{"formula": "gaseous GeF", "case": "name: fluorogermylidyne radical", "xc": "binary-encounter-Bethe (BEB) theory on Hartree-Fock orbitals with an ωB97M-V threshold", "remark": "not checked against measurements", "total electron impact ionisation cross-section at 50 eV [Å²]": 4.32, "total electron impact ionisation cross-section at 70 eV [Å²]": 4.47, "total electron impact ionisation cross-section at 100 eV [Å²]": 4.30, "total electron impact ionisation cross-section at 200 eV [Å²]": 3.42, "total electron impact ionisation cross-section at 500 eV [Å²]": 2.04, "total electron impact ionisation cross-section at 1000 eV [Å²]": 1.25}
{"formula": "gaseous HfCpH2", "case": "name: (cyclopentadienyl)dihydridohafnium", "xc": "binary-encounter-Bethe (BEB) theory on Hartree-Fock orbitals with an ωB97M-V threshold", "remark": "not checked against measurements; Hartree-Fock's electronic state may differ from DFT's", "total electron impact ionisation cross-section at 50 eV [Å²]": 15.7, "total electron impact ionisation cross-section at 70 eV [Å²]": 16.3, "total electron impact ionisation cross-section at 100 eV [Å²]": 15.6, "total electron impact ionisation cross-section at 200 eV [Å²]": 12.1, "total electron impact ionisation cross-section at 500 eV [Å²]": 7.02, "total electron impact ionisation cross-section at 1000 eV [Å²]": 4.24}
{"formula": "gaseous Ru(CO)2(CNMe)", "case": "name: dicarbonyl(methyl isocyanide)ruthenium", "xc": "binary-encounter-Bethe (BEB) theory on Hartree-Fock orbitals with an ωB97M-V threshold", "remark": "not checked against measurements; Hartree-Fock's electronic state may differ from DFT's", "total electron impact ionisation cross-section at 50 eV [Å²]": 16.6, "total electron impact ionisation cross-section at 70 eV [Å²]": 17.9, "total electron impact ionisation cross-section at 100 eV [Å²]": 17.8, "total electron impact ionisation cross-section at 200 eV [Å²]": 14.7, "total electron impact ionisation cross-section at 500 eV [Å²]": 8.93, "total electron impact ionisation cross-section at 1000 eV [Å²]": 5.49}
{"formula": "gaseous Hf(NMe2)4", "case": "name: tetrakis(dimethylamido)hafnium (TDMAH)", "xc": "binary-encounter-Bethe (BEB) theory on Hartree-Fock orbitals with an ωB97M-V threshold", "remark": "not checked against measurements; Hartree-Fock's electronic state may differ from DFT's", "total electron impact ionisation cross-section at 50 eV [Å²]": 33.5, "total electron impact ionisation cross-section at 70 eV [Å²]": 35.7, "total electron impact ionisation cross-section at 100 eV [Å²]": 34.9, "total electron impact ionisation cross-section at 200 eV [Å²]": 27.8, "total electron impact ionisation cross-section at 500 eV [Å²]": 16.3, "total electron impact ionisation cross-section at 1000 eV [Å²]": 9.91}
{"formula": "gaseous HfMe2", "case": "name: dimethylhafnium", "xc": "binary-encounter-Bethe (BEB) theory on Hartree-Fock orbitals with an ωB97M-V threshold", "remark": "not checked against measurements; Hartree-Fock's electronic state may differ from DFT's; the spin-orbit correction may lower a closed shell slightly too much", "total electron impact ionisation cross-section at 50 eV [Å²]": 12.0, "total electron impact ionisation cross-section at 70 eV [Å²]": 12.0, "total electron impact ionisation cross-section at 100 eV [Å²]": 11.3, "total electron impact ionisation cross-section at 200 eV [Å²]": 8.55, "total electron impact ionisation cross-section at 500 eV [Å²]": 4.87, "total electron impact ionisation cross-section at 1000 eV [Å²]": 2.92}
{"formula": "gaseous Co(SiH3)", "case": "name: (silyl)cobalt", "xc": "binary-encounter-Bethe (BEB) theory on Hartree-Fock orbitals with an ωB97M-V threshold", "remark": "not checked against measurements; Hartree-Fock's electronic state may differ from DFT's", "total electron impact ionisation cross-section at 50 eV [Å²]": 8.01, "total electron impact ionisation cross-section at 70 eV [Å²]": 8.00, "total electron impact ionisation cross-section at 100 eV [Å²]": 7.49, "total electron impact ionisation cross-section at 200 eV [Å²]": 5.80, "total electron impact ionisation cross-section at 500 eV [Å²]": 3.47, "total electron impact ionisation cross-section at 1000 eV [Å²]": 2.15}
{"formula": "gaseous Au(PMe3)", "case": "name: (trimethylphosphine)gold", "xc": "binary-encounter-Bethe (BEB) theory on Hartree-Fock orbitals with an ωB97M-V threshold", "remark": "not checked against measurements; Hartree-Fock's electronic state may differ from DFT's", "total electron impact ionisation cross-section at 50 eV [Å²]": 17.7, "total electron impact ionisation cross-section at 70 eV [Å²]": 18.4, "total electron impact ionisation cross-section at 100 eV [Å²]": 17.8, "total electron impact ionisation cross-section at 200 eV [Å²]": 14.0, "total electron impact ionisation cross-section at 500 eV [Å²]": 8.25, "total electron impact ionisation cross-section at 1000 eV [Å²]": 5.00}
{"formula": "gaseous VCp", "case": "name: (cyclopentadienyl)vanadium", "xc": "binary-encounter-Bethe (BEB) theory on Hartree-Fock orbitals with an ωB97M-V threshold", "remark": "not checked against measurements; Hartree-Fock's electronic state may differ from DFT's", "total electron impact ionisation cross-section at 50 eV [Å²]": 14.4, "total electron impact ionisation cross-section at 70 eV [Å²]": 14.8, "total electron impact ionisation cross-section at 100 eV [Å²]": 14.2, "total electron impact ionisation cross-section at 200 eV [Å²]": 11.2, "total electron impact ionisation cross-section at 500 eV [Å²]": 6.63, "total electron impact ionisation cross-section at 1000 eV [Å²]": 4.04}
{"formula": "gaseous Nb(OEt)", "case": "name: ethoxoniobium", "xc": "binary-encounter-Bethe (BEB) theory on Hartree-Fock orbitals with an ωB97M-V threshold", "remark": "not checked against measurements; Hartree-Fock's electronic state may differ from DFT's", "total electron impact ionisation cross-section at 50 eV [Å²]": 12.4, "total electron impact ionisation cross-section at 70 eV [Å²]": 12.9, "total electron impact ionisation cross-section at 100 eV [Å²]": 12.4, "total electron impact ionisation cross-section at 200 eV [Å²]": 9.82, "total electron impact ionisation cross-section at 500 eV [Å²]": 5.78, "total electron impact ionisation cross-section at 1000 eV [Å²]": 3.51}
{"formula": "gaseous Ta(OH)2", "case": "name: dihydroxotantalum", "xc": "binary-encounter-Bethe (BEB) theory on Hartree-Fock orbitals with an ωB97M-V threshold", "remark": "not checked against measurements; Hartree-Fock's electronic state may differ from DFT's; a ground state's spin is unsure", "total electron impact ionisation cross-section at 50 eV [Å²]": 8.54, "total electron impact ionisation cross-section at 70 eV [Å²]": 8.95, "total electron impact ionisation cross-section at 100 eV [Å²]": 8.74, "total electron impact ionisation cross-section at 200 eV [Å²]": 7.08, "total electron impact ionisation cross-section at 500 eV [Å²]": 4.26, "total electron impact ionisation cross-section at 1000 eV [Å²]": 2.61}
{"formula": "gaseous SiMe3(NC4H8)", "case": "name: trimethyl(pyrrolidino)silane", "xc": "binary-encounter-Bethe (BEB) theory on Hartree-Fock orbitals with an ωB97M-V threshold", "remark": "not checked against measurements", "total electron impact ionisation cross-section at 50 eV [Å²]": 22.5, "total electron impact ionisation cross-section at 70 eV [Å²]": 23.9, "total electron impact ionisation cross-section at 100 eV [Å²]": 23.2, "total electron impact ionisation cross-section at 200 eV [Å²]": 18.3, "total electron impact ionisation cross-section at 500 eV [Å²]": 10.7, "total electron impact ionisation cross-section at 1000 eV [Å²]": 6.44}
{"formula": "gaseous Ir(acac)(C2H4)", "case": "name: (acetylacetonato)(ethylene)iridium", "xc": "binary-encounter-Bethe (BEB) theory on Hartree-Fock orbitals with an ωB97M-V threshold", "remark": "not checked against measurements; Hartree-Fock's electronic state may differ from DFT's", "total electron impact ionisation cross-section at 50 eV [Å²]": 24.5, "total electron impact ionisation cross-section at 70 eV [Å²]": 26.1, "total electron impact ionisation cross-section at 100 eV [Å²]": 25.7, "total electron impact ionisation cross-section at 200 eV [Å²]": 20.8, "total electron impact ionisation cross-section at 500 eV [Å²]": 12.4, "total electron impact ionisation cross-section at 1000 eV [Å²]": 7.57}
{"formula": "gaseous Zr(OMe)", "case": "name: methoxozirconium", "xc": "binary-encounter-Bethe (BEB) theory on Hartree-Fock orbitals with an ωB97M-V threshold", "remark": "not checked against measurements; Hartree-Fock's electronic state may differ from DFT's", "total electron impact ionisation cross-section at 50 eV [Å²]": 10.2, "total electron impact ionisation cross-section at 70 eV [Å²]": 10.2, "total electron impact ionisation cross-section at 100 eV [Å²]": 9.65, "total electron impact ionisation cross-section at 200 eV [Å²]": 7.45, "total electron impact ionisation cross-section at 500 eV [Å²]": 4.34, "total electron impact ionisation cross-section at 1000 eV [Å²]": 2.62}
{"formula": "gaseous ZrCpF", "case": "name: (cyclopentadienyl)fluorozirconium", "xc": "binary-encounter-Bethe (BEB) theory on Hartree-Fock orbitals with an ωB97M-V threshold", "remark": "not checked against measurements; Hartree-Fock's electronic state may differ from DFT's", "total electron impact ionisation cross-section at 50 eV [Å²]": 15.3, "total electron impact ionisation cross-section at 70 eV [Å²]": 16.2, "total electron impact ionisation cross-section at 100 eV [Å²]": 15.8, "total electron impact ionisation cross-section at 200 eV [Å²]": 12.7, "total electron impact ionisation cross-section at 500 eV [Å²]": 7.54, "total electron impact ionisation cross-section at 1000 eV [Å²]": 4.60}
{"formula": "gaseous GeH2(PMe3)", "case": "name: dihydrido(trimethylphosphine)germanium", "xc": "binary-encounter-Bethe (BEB) theory on Hartree-Fock orbitals with an ωB97M-V threshold", "remark": "not checked against measurements", "total electron impact ionisation cross-section at 50 eV [Å²]": 16.7, "total electron impact ionisation cross-section at 70 eV [Å²]": 17.0, "total electron impact ionisation cross-section at 100 eV [Å²]": 15.9, "total electron impact ionisation cross-section at 200 eV [Å²]": 12.0, "total electron impact ionisation cross-section at 500 eV [Å²]": 6.79, "total electron impact ionisation cross-section at 1000 eV [Å²]": 4.05}
{"formula": "gaseous ZrCl(OMe)2", "case": "name: chlorodimethoxozirconium", "xc": "binary-encounter-Bethe (BEB) theory on Hartree-Fock orbitals with an ωB97M-V threshold", "remark": "not checked against measurements; Hartree-Fock's electronic state may differ from DFT's", "total electron impact ionisation cross-section at 50 eV [Å²]": 14.7, "total electron impact ionisation cross-section at 70 eV [Å²]": 15.8, "total electron impact ionisation cross-section at 100 eV [Å²]": 15.6, "total electron impact ionisation cross-section at 200 eV [Å²]": 12.7, "total electron impact ionisation cross-section at 500 eV [Å²]": 7.55, "total electron impact ionisation cross-section at 1000 eV [Å²]": 4.61}
{"formula": "gaseous Zr(NEt2)4", "case": "name: tetrakis(diethylamido)zirconium", "xc": "binary-encounter-Bethe (BEB) theory on Hartree-Fock orbitals with an ωB97M-V threshold", "remark": "not checked against measurements; Hartree-Fock's electronic state may differ from DFT's", "total electron impact ionisation cross-section at 50 eV [Å²]": 51.9, "total electron impact ionisation cross-section at 70 eV [Å²]": 55.5, "total electron impact ionisation cross-section at 100 eV [Å²]": 54.4, "total electron impact ionisation cross-section at 200 eV [Å²]": 43.3, "total electron impact ionisation cross-section at 500 eV [Å²]": 25.5, "total electron impact ionisation cross-section at 1000 eV [Å²]": 15.4}
{"formula": "gaseous Ir(Me-amd)(C2H4)", "case": "name: (N,N'-dimethylacetamidinato)(ethylene)iridium", "xc": "binary-encounter-Bethe (BEB) theory on Hartree-Fock orbitals with an ωB97M-V threshold", "remark": "not checked against measurements; Hartree-Fock's electronic state may differ from DFT's", "total electron impact ionisation cross-section at 50 eV [Å²]": 25.6, "total electron impact ionisation cross-section at 70 eV [Å²]": 27.0, "total electron impact ionisation cross-section at 100 eV [Å²]": 26.3, "total electron impact ionisation cross-section at 200 eV [Å²]": 20.9, "total electron impact ionisation cross-section at 500 eV [Å²]": 12.3, "total electron impact ionisation cross-section at 1000 eV [Å²]": 7.49}
{"formula": "gaseous SnH2(PMe3)", "case": "name: dihydrido(trimethylphosphine)tin", "xc": "binary-encounter-Bethe (BEB) theory on Hartree-Fock orbitals with an ωB97M-V threshold", "remark": "not checked against measurements", "total electron impact ionisation cross-section at 50 eV [Å²]": 17.4, "total electron impact ionisation cross-section at 70 eV [Å²]": 17.5, "total electron impact ionisation cross-section at 100 eV [Å²]": 16.4, "total electron impact ionisation cross-section at 200 eV [Å²]": 12.3, "total electron impact ionisation cross-section at 500 eV [Å²]": 6.91, "total electron impact ionisation cross-section at 1000 eV [Å²]": 4.12}
{"formula": "gaseous InMe2(NMe3)", "case": "name: dimethyl(trimethylamine)indium", "xc": "binary-encounter-Bethe (BEB) theory on Hartree-Fock orbitals with an ωB97M-V threshold", "remark": "not checked against measurements", "total electron impact ionisation cross-section at 50 eV [Å²]": 19.8, "total electron impact ionisation cross-section at 70 eV [Å²]": 20.9, "total electron impact ionisation cross-section at 100 eV [Å²]": 20.3, "total electron impact ionisation cross-section at 200 eV [Å²]": 16.2, "total electron impact ionisation cross-section at 500 eV [Å²]": 9.65, "total electron impact ionisation cross-section at 1000 eV [Å²]": 5.89}
{"formula": "gaseous Mo(EtCp)(NO)", "case": "name: (ethylcyclopentadienyl)(nitrosyl)molybdenum", "xc": "binary-encounter-Bethe (BEB) theory on Hartree-Fock orbitals with an ωB97M-V threshold", "remark": "not checked against measurements; its ionization threshold is unsure; Hartree-Fock's electronic state may differ from DFT's; a ground state's spin is unsure", "total electron impact ionisation cross-section at 50 eV [Å²]": 21.6, "total electron impact ionisation cross-section at 70 eV [Å²]": 23.1, "total electron impact ionisation cross-section at 100 eV [Å²]": 22.8, "total electron impact ionisation cross-section at 200 eV [Å²]": 18.4, "total electron impact ionisation cross-section at 500 eV [Å²]": 11.0, "total electron impact ionisation cross-section at 1000 eV [Å²]": 6.69}
{"formula": "gaseous Ga(NEt2)", "case": "name: (diethylamido)gallium", "xc": "binary-encounter-Bethe (BEB) theory on Hartree-Fock orbitals with an ωB97M-V threshold", "remark": "not checked against measurements", "total electron impact ionisation cross-section at 50 eV [Å²]": 15.5, "total electron impact ionisation cross-section at 70 eV [Å²]": 16.3, "total electron impact ionisation cross-section at 100 eV [Å²]": 15.9, "total electron impact ionisation cross-section at 200 eV [Å²]": 12.7, "total electron impact ionisation cross-section at 500 eV [Å²]": 7.58, "total electron impact ionisation cross-section at 1000 eV [Å²]": 4.68}
{"formula": "gaseous InMeI", "case": "name: iodo(methyl)indium", "xc": "binary-encounter-Bethe (BEB) theory on Hartree-Fock orbitals with an ωB97M-V threshold", "remark": "not checked against measurements", "total electron impact ionisation cross-section at 50 eV [Å²]": 12.5, "total electron impact ionisation cross-section at 70 eV [Å²]": 12.6, "total electron impact ionisation cross-section at 100 eV [Å²]": 11.8, "total electron impact ionisation cross-section at 200 eV [Å²]": 9.03, "total electron impact ionisation cross-section at 500 eV [Å²]": 5.24, "total electron impact ionisation cross-section at 1000 eV [Å²]": 3.18}
{"formula": "gaseous RhCp(N2)", "case": "name: (cyclopentadienyl)(dinitrogen)rhodium", "xc": "binary-encounter-Bethe (BEB) theory on Hartree-Fock orbitals with an ωB97M-V threshold", "remark": "not checked against measurements; Hartree-Fock's electronic state may differ from DFT's; a ground state's spin is unsure", "total electron impact ionisation cross-section at 50 eV [Å²]": 18.1, "total electron impact ionisation cross-section at 70 eV [Å²]": 19.3, "total electron impact ionisation cross-section at 100 eV [Å²]": 19.0, "total electron impact ionisation cross-section at 200 eV [Å²]": 15.4, "total electron impact ionisation cross-section at 500 eV [Å²]": 9.22, "total electron impact ionisation cross-section at 1000 eV [Å²]": 5.64}